HSE06 on r²SCAN geometries predicts that an O atom (bonded to 2 Ga and 1 Zn; 2.63 Å from the defect) at an O vacancy holding one H (charge -1; as H on metal; the missing O was bonded to 2 Ga and 1 Zn; nearest metals Ga at 1.8 Å, Ga at 1.9 Å, Zn at 2.4 Å, Zn at 3.1 Å and Zn at 3.3 Å) in a-InGaZnO₄ at a low density of 5.24 g/cm³ (remark: such values missed their lab check; a learned potential made the glass; metals trap two of the electrons, and in HSE06 such forms are almost never as stable as charge +1) has a quadrupole coupling C_Q of ¹⁷O of 5.69 MHz.